Calculated properties

PBEsol on HSE06 geometries run on all-amorphous ZrO₂-on-Al₂O₃ stack, O vacancy (charge 0; 1.7 Å into the amorphous ZrO2 from the interface; nearest its centre are Al at 1.6 Å, Zr at 2.2 Å and Zr at 2.2 Å) in a stack (remark: atoms' shifts narrowly missed their lab check; one small model of the interface) finished: initial-state Zr 3d binding-energy shift caused by the defect (one atom 3.6 Å from the defect's centre) = -0.32 eV, initial-state O 1s binding-energy shift caused by the defect (one atom 3.7 Å from the defect's centre) = 0.03 eV